polar orthorhombic (Pca21) HfO2 with La on 3.12% of the cation sites and H on 1.56% of the anion sites, stress-free, one quasi-random Hf31LaO63H cell, single domain, axis 1 the long one and 3 along the polarization as counted from fluorite / r²SCAN (remark: not checked against measurements) / e33: -1.30 C/m² / e31: -1.87 C/m² / e32: -1.45 C/m² / e15: -0.31 C/m² / e24: 0.58 C/m²
the transition state of the gas-phase protolysis WCl2F3 + HF → WClF4 + HCl, doublet path / ωB97X-D3(BJ) / W···Cl separation in the bond undergoing cleavage: 2.54 Å / Mayer bond order (MBO) of the W–Cl bond being broken: 0.53 / H···F separation in the bond undergoing cleavage: 1.26 Å / Mayer bond order (MBO) of the H–F bond being broken: 0.33 / d(W–F) of the forming bond: 2.05 Å / Mayer's bond order for the nascent tungsten-fluorine bond: 0.57
monoclinic HfO2 [P2_1/c, no. 14], S_O–Si_Hf pair, charge -1, spin 1/2, on the O site with 4 Hf at a mean 2.20 Å, about C1 symmetry, nucleus: O with 3 Hf at 2.08 to 2.15 Å, 2.72 Å from the atom with the most spin / r²SCAN on HSE06 geometries (remark: this charge is never the stable one) / ¹⁷O quadrupole coupling constant: 0.82 MHz / ∫(ρ↑ − ρ↓) dV over the atom's Voronoi cell: 0.041 electrons
the reaction Al(CH3)2Cl* → Al(CH3)2* + Cl* on Al-terminated Al3Ti(110) precovered with 8.6 CH3 per nm², 1.4 nm² cell / RPBE//rev-vdW-DF2 (remark: the layer has a lower arrangement that the search missed; the saddle has no imaginary mode on a rigid slab; the surface itself rearranges; the layer rearranges into a lower form than its reference; the layer is metastable; a reactant or product has no intact minimum) / energy of the activated complex relative to the reactant in the gas phase: 4.87 eV
α-cristobalite SiO2(101) with 4.9 Q³ silanols/nm², C atom (in C10H10O3Sc; bonded to H and 2 C; C-C 1.35 to 1.49 Å) of the adsorbed product of the step O-Sc(C5H5)2* + O3 → O-Sc(C5H5)(C5H5O3)* (earlier: ScCp3 binds at O-H and loses Cp as CpH), coverage 0.61 × 10¹⁴ cm⁻² / HSE06 ΔSCF on r²SCAN+rVV10 geometries (remark: not checked against measurements; the product may have lower forms) / core-level C 1s binding-energy shift (relative to C bonded to H, 2 C and Sc in gaseous ScCp3): -0.52 eV
cubic In2O3, Cr_In, charge +2, spin 1/2, on the In site with 6 O at a mean 2.19 Å, about C2 symmetry, nucleus: In with 6 O at 2.12 to 2.32 Å, 3.35 Å from the atom with the most spin, mean of 2 alike / DD-PBE0 on HSE06 geometries (remark: the isotropic part lacks core polarization) / isotropic part of the ¹¹⁵In hyperfine interaction: 58.2 MHz / ¹¹⁵In anisotropic HF coupling A_aniso (A∥ = A_iso + 2A_aniso): 3.01 MHz
Al3O3N (amorphous), one triplet O2 molecule, at the top of the barrier in one periodic cell's bottleneck, closest contact 2.03 Å between O of the gas and Al of the glass, opening centred 1.4 Å from the nearest atom of the undisturbed structure / r²SCAN+rVV10 (remark: a learned potential made the glass; bonds of the glass change; the search can miss sites where the gas takes an electron or reacts; for the intact gas, which may also react with the glass; the gas reacts beyond the saddle; the gas is partly an ion, which semilocal DFT favours; some of the gas's spin passes to the glass) / net AIM charge on the molecule: -0.47 e / fraction of the gas-phase spin moment remaining localized on the molecule: 0.78 / internuclear distance of the molecule's bond: 1.278 Å / largest atomic displacement u_max (glass atoms only): 1.13 Å / glass-network distortion energy ΔE_dist: 2.53 eV / strain energy not recovered on removing the gas: 0.84 eV
pseudomorphic Al0.25Ga0.75N on GaN(0001), Ga atom (bonded to 3 N at 1.96 to 2.06 Å and 1 Ga at 2.76 Å; 2.3 Å from the defect's centre; 0.9 Å into the GaN from the interface at the Ga face (0001) of GaN) at an N vacancy with added F (charge 0; 2.2 Å into the GaN from the interface at the Ga face (0001) of GaN) in a stack / HSE06 ΔSCF (remark: atoms' shifts narrowly missed their lab check; one small model of the interface; the alloy is an ordered stand-in) / EB(Ga 2p, with defect) − EB(Ga 2p, same atom without defect): -0.32 eV
Sb adatom on bare MgO(100) / rev-vdW-DF2 (remark: the same calculation in r2SCAN+rVV10 missed its lab check on barriers; the search for paths was incomplete; a saddle lies slightly off the traced path; assumes that the spin changes freely along the path) / lowest hopping diffusion barrier: 0.392 eV
NiCp(NO) adsorbed on Si-terminated NiSi2(111) precovered with 2.6 N(CH3)2 per nm², 1.15 nm² of surface per periodic cell / r²SCAN+rVV10//rev-vdW-DF2 (remark: the same calculation in rev-vdW-DF2 missed its lab check on clean surfaces) / chemisorption or physisorption energy (negative if bound): -1.50 eV / adsorption energy penalty vs. the clean surface (positive = weaker binding): 0.34 eV
amorphous In-Zn oxide (In:Zn = 1:5), O atom (bonded to 1 In and 2 Zn at 1.93 to 2.02 Å), defect-free, quenched sample 3 / HSE06 on r²SCAN geometries (remark: such values missed their lab check; a learned potential made the glass) / ¹⁷O NMR quadrupolar coupling parameter C_Q: 4.49 MHz
gas-phase dissociation W(CO)5(thf) → W(CO)4(thf) + CO, thf: tetrahydrofuran / PBE0-D3(BJ)//ωB97X-D3(BJ) (remark: not checked against measurements) / 0 K bond dissociation energy: 1.75 eV